Simulation summary

At the PBEsol level, Hf8Rh2AgAu [No. 139] (remark: without LO-TO splitting) shows a highest phonon wavenumber at q = 0 (without LO–TO splitting) of 176 cm^-1.